Computed values

| crystal | symmetry | system | method | bulk modulus B0 [GPa] |
|---|---|---|---|---|
| Hf₂AuNiCu₂In₂ | P4̄m2, #115 | - | SevenNet-l3i5 (machine-learned potential) | 118 |
| UIrSb | F4̄3m, #216 | - | DFT (r2SCAN) | 132 |
| HfTa2Fe3 | P4/mmm | - | DFT (r2SCAN) | 186 |
| Ru2Ni | C2/m | - | SevenNet-0 (machine-learned potential) | 264 |
| Cu₄Ag₃In₃Sn₂ | R3m, #160 | - | PET-OMat-S (machine-learned potential) | 65 |
| Pd₂Pt₃Ni₂ | I4mm, #107 | - | PET-OMat-S (machine-learned potential) | 205 |
| Fe4Co3Mn | I4/mmm | - | MACE-MPA-0 (machine-learned potential) | 180 |
| NiCuAl2 | Cmme | - | PET-OMat-S (machine-learned potential) | 133 |
| Hf4Fe4Co2Rh2AlIn3 | Fmm2 | - | PET-OMat-S (machine-learned potential) | 161 |
| Se₂Br | C2/m, #12 | constrained to the Se₂Cl lattice | SevenNet-l3i5+D3(BJ) (machine-learned potential) | 64 |
| RbMoO₃Cl | P2₁/m, #11 | - | MACE-MPA-0 (machine-learned potential) | 22 |
| Li₂Ti₃TaO₈ | P4₃32, #212 | - | DFT (PBEsol) | 133 |